Computed values

r2SCAN with broken-symmetry determinants run on OV⁰ defect in cubic SiC at a strain of (+1.8, +1.8, 0)% finished: energy of the spin-zero state above the triplet = 0.17 eV